Computed values

HfO2/SiO2 gate stack on Si(001), Hf atom (bonded to 6 O at 1.95 to 2.47 Å; 2.5 Å from the defect's centre; 0.6 Å into the amorphous HfO2 from the SiO2/HfO2 interface nearest the channel's upper face) at an O vacancy (charge 0; 1.6 Å into the amorphous HfO2 from the SiO2/HfO2 interface nearest the channel's upper face) in a stack
functional: r²SCAN ΔSCF on HSE06 geometries
remark: atoms' shifts narrowly missed their lab check; one small model of the interface; atoms move off their sites; the defect has rebonded away from its first site; without the defect, a final state kept from drawing electrons into an empty level; a final state kept from drawing electrons into an empty level; the frozen core made Hf's shifts 21% too large in test molecules
Hf 4f binding energy shift with respect to the same atom without the defect: -0.68 eV